Calculated properties

Compound; Symmetry; System; Theory; Remark; Electron effective mass [m₀]; measured
trigonal AlGa3N4; P3m1; -; DFT-r2SCAN; -; 0.22; -
beta-Si3N4; P63/m; -1.5% biaxial strain in the (10-10) plane; DFT-PBEsol; -; 0.68; Si3N4 (amorphous): electron mass 0.5 m_e (film, approximate value)
Zr2Se3S; -; 2D sheet; LDA (VWN); -; 0.34; -
hexagonal MoSeTe; P63mc; -; DFT-r2SCAN; -; 0.50; -
ScY2AlO6; P-6m2; -; DFT-r2SCAN; -; 0.88; -
Sc2HfSiO7; Cm; -; DFT-PBE; -; 2.25; -
ScPb2NbO6; Amm2; -1.5% biaxial strain in the (001) plane; BLYP; -; 1.03; -
orthorhombic AuAgS; Cmcm; -; WC; doubtful: the gap is so narrow that the bands may be inverted; 0.08; -
tetragonal Al2LuLaO6; I-42m; -; DFT-PBE; -; 0.64; -
Ba2InSbSe5; Cmc21; -3% biaxial strain in the (001) plane; DFT (LDA); -; 0.19; -
cubic perovskite ZrBaO3; -; -; RPBE; -; 0.53; -
monoclinic Sn2ZnMgO6; Cm; -; DFT-PBE; -; 0.25; -